Formula & Space group & System & Theory & V/N [Å3/atom] \\
\hline
Rb2ZrI6 & Fm-3m & - & DFT (r2SCAN) & 44.3 \\
Zr3HfN4 & Pmm2 & - & DFT (r2SCAN) & 11.9 \\
LuHAt2 & P63/mmc & pressure: 1 GPa & rVV10 & 26.9 \\
In2Sc2AlN5 & R3m & - & PET-OMat-S (machine-learned potential) & 11.5 \\